V$_7$Cr (I4/mmm), (100) facet, t$_{film}$ = 6.2 Å by r2SCAN meta-GGA => mean density of states in a window of roughly ±0.2 eV centred on E$_F$ 1.462 states/eV per atom
SrAu2ZnSn (I-4m2), (100) surface, 11.0 Å film by DFT-LDA => mean density of states in a window of roughly ±0.2 eV centred on E$_F$ 0.467 states/eV per atom
Mg$_4$IrCu (P4/mmm) by r2SCAN+SOC => mean density of states in a window of roughly ±0.2 eV centred on E$_F$ 0.290 states/eV per atom
PtSbSe (P3m1), (11$\bar{2}$0) facet, t$_{film}$ = 15.5 Å by r2SCAN+SOC => mean density of states in a window of roughly ±0.2 eV centred on E$_F$ 0.319 states/eV per atom